HSE06@PBE run on rhombohedral Ba2CaB2O6 in R-3m finished: calculated min. direct gap = 6.029 eV
r2SCAN meta-GGA run on monoclinic Ca2ScAgS4 in P2/m, -1.2% strain applied along the [100] axis finished: calculated min. direct gap = 1.332 eV
HSE06+D3 run on SO2 in P42/mbc finished: calculated min. direct gap = 6.267 eV
LAK run on rhombohedral SbAlF6 in R-3 finished: calculated min. direct gap = 5.172 eV
GGA-PBEsol run on trigonal SrNb2Se6 in P-31m finished: calculated min. direct gap = 0.449 eV
HSE06+D3(BJ) run on triclinic C8H20Cu2I2N4S4 in P-1, under an applied pressure of 2 GPa finished: calculated min. direct gap = 3.176 eV
DFT-LDA run on monoclinic C14H12F4Br2N2 in P21/c finished: calculated min. direct gap = 3.332 eV
HSE06+D3 run on C7H7ClN2S in P-1, at 2 GPa finished: calculated min. direct gap = 4.384 eV
M08-SO run on rhombohedral HgCdSTe in R3m finished: calculated min. direct gap = 1.565 eV
r²SCAN0 run on Ba3MoO6 in C2/m finished: calculated min. direct gap = 4.750 eV, median of the optical transition energies = 9.651 eV
SCAN+rVV10 run on orthorhombic CdHg2Zn3Se6 in Pmm2 finished: calculated min. direct gap = 0.428 eV
evGW0@r²SCAN run on rhombohedral Li7TaO6 in R3, (10-10) biaxial strain, ε∥ = +1%, ε⊥ = 0 finished: calculated min. direct gap = 7.570 eV